Simulation summary

tetragonal SSeTa4 (P4mm), sheet, 1 layer | PBE | density of states within about 0.2 eV of the Fermi level: 0.630 states/eV per atom
(11-20) trigonal AlAsGaN surface (P3m1), 10.8 Å film | MACE-MPA-0 (machine-learned potential) | surface energy: 0.17 J/m2
(110) tetragonal AuHf2 surface (I4/mmm), 4.5 Å film | PBE (remark: doubtful: it includes the strain energy of another functional's geometry) | surface energy: 1.82 J/m2
monoclinic AlGa2InSb4 (Pm) | r2SCAN | volume: 30.5 Å³/atom